DFT results

Compound; Space group; Case; Theory; Remark; Result
orthorhombic Pt5AgZn6; Cmmm, no. 65; (010) surface plane, 6.0 Å thick; WC; -; D(E) averaged from about 0.2 eV below to about 0.2 eV above EF 0.307 states/eV per atom
tetragonal ordered HgS0.5Se0.5; I-42d, no. 122; (110) surface plane, 6.4 Å thick; r²SCAN; -; calculated minimum direct band gap 1.019 eV
YScNb2O8; C2; S substituting for O (site 4 of 4), 1 in 16; HSE06; -; "calculated width of the largest electronic gap close to EF 3.825 eV; calculated E_gap (HOMO-LUMO) 3.825 eV"
monoclinic Pb4SnS3Se2; Cm, no. 8; (010) surface plane, 8.4 Å thick; r2SCAN+rVV10; doubtful: it includes the strain energy of another functional's geometry; E_surf 0.41 J/m²